[HSE] (110) Rh5Y4Sr surface [P4/mmm], t_film = 9.6 Å: electron work function = 3.34 eV
[SevenNet-l3i5 (machine-learned potential)] Sc3AlO6 [Cmc21], N substituting for O (site 2 of 4), 1 in 24: energy of substitution = 4.75 eV